Computed values

Within r2SCAN, Co<sub>2</sub>AlGe<sub>2</sub> (P-3m1, No. 164) is found to have a bulk modulus B of 152 GPa. β-iron(II) molybdate (C2/m, No. 12) was studied in r2SCAN+U, where its crystallographic density D<sub>x</sub> equals 4.33 g/cm3 and its formation energy with respect to competing phases equals 19 meV atom⁻¹. Experimentally, it has a density of 4.368 g/cm³ (β (MnMoO4 type, monoclinic), X-ray density). A (112) slab of HfZn<sub>8</sub>Si<sub>7</sub>Sb<sub>16</sub> (I-4, No. 82) was studied in r2SCAN (remark: may be polar), where its surface energy σ equals 0.70 J m-2. Within r2SCAN, Y<sub>2</sub>Co<sub>2</sub>Si<sub>2</sub>C (C2/m, No. 12) is found to have a magnetic moment per atom of 0.00 μB/atom. Within r2SCAN, the (40-3) surface of Ni5Pd7 (C2/m) is found to have a surface energy σ of 1.59 J m-2. Within HSE06, Li<sub>2</sub>BaSrH<sub>6</sub> (Fm-3m, No. 225) is found to have a magnetic moment per atom of 0.00 μB/atom. La<sub>4</sub>GeSe<sub>3</sub> (I4/mmm, No. 139) was studied in r2SCAN, where its bulk modulus B equals 68 GPa. Zr2F (P-3m1) was studied in r2SCAN, where its magnetic moment per atom equals 0.00 μB/atom. A (211) slab of Al<sub>2</sub>BiSb (I-42d, No. 122) was studied in r2SCAN+rVV10, where its surface energy σ equals 0.73 J m-2. Within PET-MAD, a (110) slab of Ti<sub>5</sub>Se<sub>4</sub> (I4/m, No. 87) is found to have an adsorption energy of intact H<sub>2</sub> from a machine-learned potential, with geometries optimized by the same potential of -0.12 eV. SrAl<sub>2</sub>Ge<sub>2</sub>O<sub>8</sub> (C2/c, No. 15) was studied in r2SCAN, where its magnetic moment per atom equals 0.00 μB/atom. Within B3LYP, Cu7AuP8N16 (I-4) is found to have a volume of 10.1 Å3/atom. Ti2IrAl3 (P63/mmc) (no spin) was studied in r2SCAN, where its formation energy equals -0.69 eV per atom. ScRhAl (I4mm, No. 107) was studied in r2SCAN, where its G equals 61.4 GPa and its Young's modulus (Y) equals 158 GPa. Liᵢ in tetragonal CeMn₂Ge₄O₁₂ (P4/nbm) was studied in r2SCAN, where its Li binding energy (one added atom) equals 2.55 eV, its voltage for inserting one lithium atom equals 2.55 V, its effective volume of one added lithium atom equals 5.9 Å³ and its Li-induced change in net cell magnetic moment (one atom added) equals 1 μB. Within r2SCAN+U, BiFe<sub>7</sub>(PO<sub>4</sub>)<sub>8</sub> (P1, No. 1) is found to have a crystallographic density D<sub>x</sub> of 3.05 g/cm3 and a formation energy with respect to competing phases of 49 meV atom⁻¹. Ho5Pt2Te2 (Cmce) was studied in r2SCAN, where its crystallographic density D<sub>x</sub> equals 10.48 g/cm3, its formation energy with respect to competing phases equals -1 meV atom⁻¹ and its density of states at the Fermi energy equals 0.72 per eV per atom. Within a search for hops corrected in HSE06 (with a learned potential, which alone relaxed some or all structures), Lu3Ga5O12 (Ia-3d) is found to have a copper interstitial migration energy along the most favorable pathway (HSE06) of 0.393 eV. The (001) surface of Th2Pd (I4/mcm) was studied in RPBE, where its energy of carbon adsorption with the revised Perdew–Burke–Ernzerhof (RPBE) functional equals 1.18 eV. Within r2SCAN+rVV10, Sc<sub>2</sub>AsTe (R-3m, No. 166) is found to have a crystallographic density D<sub>x</sub> of 5.35 g/cm3, a formation energy with respect to competing phases of 39 meV atom⁻¹, a cohesive energy per atom of 5.01 eV per atom and a density of states at the Fermi energy of 0.46 per eV per atom. Within G0W0 from r2SCAN, monazite-type NdAsO<sub>4</sub> (start: r²SCAN) (remark: 4f levels left out) is found to have a lowest direct r2SCAN+G0W0 bandgap of 7.21 eV and a r2SCAN-based G0W0 direct–fundamental gap difference of 0.07 eV. BaSrZnWO<sub>6</sub> (F-43m, No. 216) was studied in r2SCAN, where its magnetic moment per atom equals 0.00 μB/atom. Within DD-r2SCANH with spin-orbit coupling, Cu<sub>2</sub>CdSiTe<sub>2</sub>S<sub>2</sub> (C2, No. 5) is found to have a calculated band gap E<sub>g</sub> of 1.61 eV. HfNi<sub>2</sub>Si<sub>3</sub> (I4/mmm, No. 139) was studied in r2SCAN, where its crystallographic density D<sub>x</sub> equals 7.67 g/cm3, its formation energy with respect to competing phases equals -4 meV atom⁻¹, its cohesive energy per atom equals 5.61 eV per atom and its density of states at the Fermi energy equals 0.30 per eV per atom. Within RPBE, a (102) slab of MgGa<sub>2</sub>SiAs<sub>4</sub> (I-42m, No. 121) (remark: on (102), N next to Si, H to As) is found to have an E<sub>a</sub>(NH<sub>3</sub>(g) dissociative adsorption, RPBE) of 0.14 eV, a dissociation barrier of adsorbed NH<sub>3</sub> (RPBE) of 1.05 eV, a NH<sub>3</sub> dissociation TS energy (RPBE) of 0.138 eV and a final-state energy E<sub>FS</sub> for NH<sub>3</sub> dissociation (adjacent fragments, RPBE) of -0.51 eV. Ca<sub>3</sub>PbSe<sub>4</sub> (Pmmm, No. 47) was studied in r2SCAN, where its electron DOS mass equals 1.03 m_0, its hole DOS mass equals 0.51 m_0, its smallest splitting between the lowest and next conduction bands near the conduction band minimum equals 0.08 eV, its smallest principal value of the conduction-band effective mass tensor equals 0.08 m_0, its effective electron mass m<sub>n</sub>* in the direction of largest mass equals 2.00 m_0 and its abs(E<sub>c</sub>↑ − E<sub>c</sub>↓) equals 0.00 eV. Within the study of adsorption in HSE06+D4 (starting from r2SCAN's structures), the (10-1) surface of Ca2ScTaO6 (P21/c) is found to have a H* adsorption energy ΔE<sub>ads</sub> (hybrid DFT, HSE06+D4) of 0.77 eV. Within r2SCAN, V<sub>O</sub><sup>0</sup> in Rb<sub>2</sub>TiSi<sub>6</sub>O<sub>15</sub> (Cc, No. 9) (O-rich growth conditions) is found to have a defect formation energy of 5.43 eV. HfBeBi (Cmcm, No. 63) was studied in r2SCAN+rVV10, where its energy barrier for interlayer sliding equals 4.02 meV/Å² and its interlayer sliding barrier (at the harder gap if there are two) equals 4.02 meV/Å². Within r2SCAN, Y<sub>4</sub>GaTe<sub>3</sub> (Cmmm, No. 65) is found to have a crystallographic density D<sub>x</sub> of 5.82 g/cm3, a formation energy with respect to competing phases of 11 meV atom⁻¹, a cohesive energy per atom of 4.67 eV per atom and a density of states at the Fermi energy of 0.33 per eV per atom. CeNi<sub>2</sub>Si<sub>3</sub> (I4/mmm, No. 139) was studied in r2SCAN, where its elongation of the equilibrium crystal habit equals 1.19, its equilibrium morphology flatness equals 1, its weighted surface energy of the Wulff shape equals 1.61 J m-2, its formation energy of a 5 nm nanoparticle equals -0.473 eV per atom and its degree of sphericity of the equilibrium crystal habit equals 0.94. N<sub>i</sub> in 3R-MoSe<sub>2</sub> was studied in r2SCAN+rVV10, against HSE06's band edges, where its donor energy level below the bottom of the conduction band equals 1.19 eV, its acceptor CTL w.r.t. VBM equals 0.21 eV and its ionisation energy of the defect's deepest level with respect to the closer band edge equals 0.21 eV.